dielectric-dependent range-separated hybrid r2SCAN run on in-layer sulfur interstitial in freestanding single-layer 2H-MoS₂ biaxially stretched by 4% finished: most stable charge with Fermi level in mid gap = 0.00 e, highest stable charge = 1 e, lowest stable charge = 0.00 e
r2SCAN+rVV10 run on O dangling bond (backed by one Al) with F in place of the O near the interface of amorphous Al2O3 on monolayer MoS2, a-Al₂O₃ side of interface 2, d = 0.3 Å (remark: one site in one model; shallow levels aren't counted) finished: stable charge across the gap of monolayer MoS2 = 0.00 e
PBEsol run on bare α-Al2O3(0001), band of the C-H stretch of CH3 bonded to N (the 2nd highest in wavenumber of 3 such; 2 modes per cell) at the reacting site after the step SiMe3(NMe2) → SiMe3* + NMe2*, 1.4 nm² cell (remark: such values missed their lab check in r2SCAN+rVV10; the product may have lower forms) finished: harmonic wavenumber (intensity-weighted mean) = 2853 cm-1
LC-ωPBE-D3(BJ)/SMD//B3LYP-D4 run on aqueous cleavage of the Hf-N bond of Hf(NH2)3-NHHf(NH2)3 (a cluster model of a nitrogen-rich nitride of Hf) by HF2⁻, 1 M etchant, 3 more waters treated explicitly, bond from the metal to the incoming group forms first (remark: this method missed its lab check; the change with temperature is unreliable; the metal has fewer neighbors than in many solids, so may react far more easily than its film; the metal may hold too few waters; ωB97M-V's barriers on metals are below measured ones; forms with a further bridge, which can be much lower, were left out) finished: log10 of the Eyring rate per bond in s⁻¹ (80 °C, 1 mol/L of etchant) = 5.8
LAK on r2SCAN geometries run on amorphous indium zinc oxide with an atomic In:Zn ratio of 1:2, Zn atom (bonded to 4 O; 3.41 Å from the defect) at an O vacancy holding two H (charge 0; as two H on metals; the missing O was bonded to 2 In and 2 Zn; nearest metals Zn at 1.9 Å, In at 2.1 Å, In at 2.2 Å, Zn at 3.0 Å and Zn at 3.3 Å) (remark: such values missed their lab check; a learned potential made the glass) finished: quadrupole coupling C_Q of ⁶⁷Zn = 27.7 MHz
r²SCAN run on F on the O site of an amorphous Al₂O₃ film stacked between Ru(0001) electrodes, 8.2 angstrom from the electrode's outer atomic plane at interface no. 1, inside non-crystalline Al₂O₃, bonding partners 3 Al, 10.5×10¹³ per square centimetre (remark: one site in one model; includes another atom's leaving its site; includes a wider rearrangement of the stack; not checked against measurements) finished: formation energy at the electrode's Fermi level (against F2 molecules and O2 molecules) = -2.59 eV
ωB97M-V/SMD//B3LYP-D4 run on H₃O⁺-promoted hydrolysis of the Si–N bond of the Si3N4 model cluster Si(NH₂)₂F-NHSiH₃ in water, 1 M etchant, 6 more waters treated explicitly, associative channel (remark: this method missed its lab check) finished: Gibbs energy of the reactant complex relative to the separated reactants (25 °C) = -1.6 kJ/mol, Gibbs energy of the first transition state relative to the separated reactants (Si-O forms, 25 °C) = 9.1 kJ/mol, Gibbs energy of the first intermediate relative to the separated reactants (adduct, 25 °C) = -16.0 kJ/mol, Gibbs energy of the second intermediate relative to the separated reactants (adduct, 25 °C) = -20.8 kJ/mol, Gibbs energy of the third transition state relative to the separated reactants (2 H transfers, 25 °C) = -20.2 kJ/mol, Gibbs energy of the third intermediate relative to the separated reactants (adduct, 25 °C) = -62.8 kJ/mol
r2SCAN+rVV10 run on α-cristobalite SiO2(101) with 4.9 NH2 per nm², band of the antisymmetric N-H stretch of NH2 bonded to Hf and Si (one mode per cell) at the reacting site after the step N-H* + HfCl4 → N-HfCl3* + HCl, 1.6 nm² cell (remark: not checked against measurements; one of several forms of this termination; the product may have lower forms) finished: infrared intensity (per cell, field normal to the surface) = 9.2 km/mol